Simulation summary

Compound	Case	Method	Remark	Result
Gd in place of Hf at the 180° domain wall on (110) in polar orthorhombic (Pca21) HfO2	with the tetragonal pattern reversed and the polar layers in register, charge -1, defect at (0, 0, 0) of the non-polar parent's cell, one defect per 73 Å² of wall, wall moving with oxygen crossing the cation plane	r²SCAN+rVV10	not checked against measurements; depends on the cell's width; uncorrected for its images' field, which can attract the wall	overall migration barrier of the domain wall past the defect in the easier direction 0.324 eV; overall migration barrier of the domain wall past the defect in the harder direction 0.382 eV
V_O at the 180° (010) domain wall in orthorhombic Pca2_1 Hf₀.₅Zr₀.₅O₂	with the tetragonal pattern kept and the polar layers in register, cations ordered in planes that alternate along c, at -1% biaxial strain across the polar axis, charge 0, defect at (0.25, 0.75, 0.25) of the non-polar parent's cell, 3-fold O site, one defect per 53 Å² of wall, wall moving with oxygen staying in its cation tetrahedron	LDA on r²SCAN+rVV10 geometries	not checked against measurements; the wall slides freely from some places	overall migration barrier of the domain wall past the defect in the easier direction 0.214 eV; overall migration barrier of the domain wall past the defect in the harder direction 0.217 eV
Hf substituting for Ti at the head-to-tail 90° (101) domain wall in tetragonal PbTiO₃	q = 0, defect site (0.5, 0.5, 0.5) in the nonpolar parent cell, 89 Å² of wall per defect	PBEsol on r²SCAN+rVV10 geometries	not checked against measurements; a lower bound	overall migration barrier of the domain wall past the defect in the easier direction 0.166 eV; overall migration barrier of the domain wall past the defect in the harder direction 0.167 eV; energy barrier for moving the defect-free domain wall over the same wall area 0.047 eV